[RPBE] diffusion of Cu along the Σ9 (221)[1-10] symmetric tilt grain boundary of fcc Rh (remark: the same calculation in r2SCAN missed its lab check): migration energy of the Cu–vacancy pair on Rh sites along [1-10] = 0.81 eV, migration energy of the Cu–vacancy pair on Rh sites along [11-4] = 0.83 eV, Cu interstitial/interstitialcy migration energy, [1-10] direction = 0.80 eV, Cu interstitial/interstitialcy migration energy, [11-4] direction = 1.72 eV